titanium monosilicide in Pnma, #62, He$_{i}$, He partial pressure 1 bar, compound phases not considered by PBEsol on rescaled r2SCAN geometries (remark: not checked against measurements) → log10 of the helium solubility (atoms per host atom) at 100 °C -56.2, log10 of the helium solubility (atoms per host atom) at 400 °C -33.9, log10 of the helium solubility (atoms per host atom) at 800 °C -23.5
tantalum in Im$\bar{3}$m, #229, He$_{i}$, He partial pressure 1 bar, compound phases not considered by PBEsol on rescaled r2SCAN geometries (remark: not checked against measurements) → log10 of the helium solubility (atoms per host atom) at 100 °C -51.3, log10 of the helium solubility (atoms per host atom) at 400 °C -30.8, log10 of the helium solubility (atoms per host atom) at 800 °C -21.3